Simulation summary

At the r2SCAN+rVV10 level, Pb(001) on MgTiO3(0001) (ilmenite structure) (remark: this method failed a lab check: a work of adhesion's change between two substrates) shows an interfacial work of separation of 0.49 J/m2, an effective work of adhesion min(W_sep, 2γ_metal) of 0.49 J/m2 and a wetting angle θ of 87 °.